Simulation summary

OH-terminated amorphous SiO2 (4.1 OH nm⁻²), C atom (in C2H6NZr; bonded to 3 H and N; one of 2 alike) of the adsorbed product of the step O-H* + (O)2Zr(NMe2)2* → (O)3Zr(NMe2)* + HNMe2 (earlier: Zr(NMe2)4 binds at O-H and loses NMe2 as HNMe2, then the grafted group loses NMe2 as HNMe2 to another O-H), coverage 0.69 per nm²; r2SCAN on r2SCAN+rVV10 geometries (remark: one small patch, and a learned potential made the glass; the surface is metastable, as it has a lower form; the product may have lower forms); Bader charge of C (ground state): 0.40 e; Bader charge of C (with the core hole, counting its charge): -0.72 e; adsorbate's gain of Bader electrons with the core hole (which overstates the charge transfer): 0.15
gallium nitride (GaN), defect pair of scandium replacing gallium and tin replacing gallium, charge +1; DFT-r2SCAN (remark: such values missed their lab check); initial-state N 1s binding-energy shift from the perfect crystal (one atom 1.2 Å from the defect's centre): 0.46 eV; initial-state N 1s binding-energy shift from the perfect crystal (one atom 2.2 Å from the defect's centre): 0.04 eV; initial-state N 1s binding-energy shift from the perfect crystal (mean over 2 atoms 2.6 Å from the defect's centre): 0.80 eV; initial-state N 1s binding-energy shift from the perfect crystal (mean over 2 atoms 3.2 Å from the defect's centre): -0.17 eV; initial-state N 1s binding-energy shift from the perfect crystal (one atom 3.5 Å from the defect's centre): 0.78 eV; initial-state N 1s binding-energy shift from the perfect crystal (one atom 4.5 Å from the defect's centre): 0.44 eV
ruthenium (Ru) (P6_3/mmc, hexagonal), cleavage fracture on a (0001) plane decorated with Ag_Ru substitutional defects, 3.95 Ag per nm² or 1 per 4 primitive cells of the plane, neutral cell, cut between atomic planes 2.13 Å apart; r2SCAN+rVV10 on r2SCAN geometries (remark: not checked against measurements); change in the rigid work of separation per Ag atom (from the pure crystal's): -1.57 eV; peak traction (in rigid separation, estimated at r2SCAN's peak opening): 35.9 GPa; relative change in the peak traction (from the pure crystal's, estimated at r2SCAN's peak opening): -14.5 %
C on O's site near the interface of amorphous HfO2 on amorphous InGa3Zn2O8, 6.8 Å into the amorphous InGa3Zn2O8 from interface 2; DFT-HSE06 (remark: one site in one model; one charge is only metastable; includes a wider rearrangement of the stack; this method missed its lab check); transition level above valence band of amorphous InGa3Zn2O8 (+2/+1): 3.96 eV
gaseous P(NH2)(NHtBu)2, name: aminobis(tert-butylamino)phosphine; binary-encounter-Bethe (BEB) theory on Hartree-Fock orbitals with an ωB97M-V threshold (remark: not checked against measurements); electron-impact ionization rate coefficient (Maxwellian electrons, kT = 2 eV): 8.6e-16 m³/s; electron-impact ionization rate coefficient (Maxwellian electrons, kT = 3 eV): 6.1e-15 m³/s; electron-impact ionization rate coefficient (Maxwellian electrons, kT = 5 eV): 3.8e-14 m³/s; electron-impact ionization rate coefficient (Maxwellian electrons, kT = 10 eV): 2e-13 m³/s
monoclinic hafnia, defect pair of barium replacing hafnium and niobium replacing hafnium, in its lowest form at each charge; DFT-r2SCAN (remark: not checked against measurements); relaxation volume (charge -2, Fermi level at the valence band top): 18.3 Å³; relaxation volume (charge -2, Fermi level at the conduction band bottom): 16.5 Å³
the reaction Ru(cyclo[CCHCHCHCH])* → Ru* + cyclo[CCHCHCHCH]* on Ru/Si-terminated CsCl-type RuSi(110) precovered with 14.4 Si per nm², 0.97 nm² cell; optB88-vdW//rev-vdW-DF2 (remark: the same calculation in rev-vdW-DF2 missed its lab check on clean surfaces' barriers; the surface itself rearranges; the layer rearranges into a higher form than its reference, and a lower one may exist; an adsorbed state may be short-lived; only an estimate, as no saddle converged); activation barrier from the adsorbed reactant: 1.93 eV
Ca/Ta co-doped tetragonal ZrO2 (P42/nmc) with 6.25% Ca and 12.5% Ta on the cation sites, stress-free, one quasi-random Zr26Ta4Ca2O64 cell; r2SCAN+rVV10 (remark: this method missed its lab check; the cell is held, and may deform if free; linear only in small fields; functionals disagree widely); mean static permittivity (at fixed strain): 63.5; lowest principal static permittivity (at fixed strain): 21.2; middle principal static permittivity (at fixed strain): 64.9; highest principal static permittivity (at fixed strain): 104.4